DFT results

According to LAK on r²SCAN geometries, a Zn atom (neighbours O at 1.95, 1.97, 1.98, 2.16 and 2.34 Å; nearest metal Ga at 2.88 Å; 4.8 Å from the defect) at an O vacancy (charge +1; the missing O was bonded to 1 In, 1 Ga and 1 Zn; nearest metals Ga at 2.1 Å, In at 2.1 Å, Zn at 2.5 Å, Zn at 3.2 Å and Ga at 3.4 Å) in a-InGaZnO (In:Ga:Zn = 1:3:6) (remark: not checked against measurements; a learned potential made the glass; the isotropic part lacks core polarization; this form is never the stable one in HSE06) has an isotropic ⁶⁷Zn hyperfine coupling of 18.2 MHz, a principal ⁶⁷Zn hyperfine value (smallest in size) of 17.6 MHz, a principal ⁶⁷Zn hyperfine value (middle in size) of 17.8 MHz and a principal ⁶⁷Zn hyperfine value (largest in size) of 19.0 MHz.
At the r²SCAN on r²SCAN+rVV10 geometries level, Ga_Al at the 180° (10-10) domain wall in wurtzite AlN (inversion domain boundary of zigzag IDB* type, charge state 0, wall area per defect 185 Å², wall advancing as a flat plane) (remark: not checked against measurements) shows a barrier for the wall to step through the defect (easier direction) of 6.056 eV, a barrier for the wall to step through the defect (harder direction) of 6.076 eV, a highest overall climb for the wall to pass the defect (easier direction) of 6.124 eV, a highest overall climb for the wall to pass the defect (harder direction) of 6.126 eV and a barrier for the same area of wall without the defect of 6.017 eV.
According to PBEsol, TiO2 in the anatase structure (film with -2% biaxial strain in the (101) plane, C2/m symmetry, ideal anatase crystal frame, single-domain state at constant strain and 0 K) (remark: the same calculation in r2SCAN+rVV10 missed its lab check) has a permittivity between fields of ±1 MV/cm (normal to the film) of 69.0, a polarization induced by 1 MV/cm (normal to the film) of 6.03 μC/cm² and an energy density stored at 1 MV/cm (normal to the film) of 2.97 J/cm³.
According to transition-state theory on HSE06-D3(BJ)//r²SCAN+rVV10, the etch step (*Si)(*SiH)2SiF + H2O(g) → (*Si)(*SiH)SiF(OH) + *SiH2 (H2O breaking the Si-Si chain bond) on H/Si(110) at a coverage of one H on every top-layer Si atom (supercell cross-section 1.25 nm²) (remark: r2SCAN+rVV10 missed its lab check on barriers) has a log10 of the rate of crossing the barrier in s⁻¹ (from the gas at 1 Torr, per free site, 25 °C) of -26.0, a log10 of the rate of crossing the barrier in s⁻¹ (from the gas at 1 Torr, per free site, 250 °C) of -13.8, a log10 of the rate of crossing the barrier in s⁻¹ (from the gas at 1 Torr, per free site, 600 °C) of -7.2, a log10 of the rate constant of crossing the barrier in s⁻¹ (from the adsorbed state, 25 °C) of -20.0 and a log10 of the rate constant of crossing the barrier in s⁻¹ (from the adsorbed state, 250 °C) of -6.9.